{"formula": "Ca4AsNSe", "sg": "I4mm, no. 107", "case": "at a temperature of 300 K", "xc": "r2SCAN meta-GGA", "frequency ω at which the normalized cumulative κL of 100 nm grains reaches 50% [cm^-1]": 73, "frequency ω at which the normalized cumulative κL of 100 nm grains reaches 90% [cm^-1]": 450}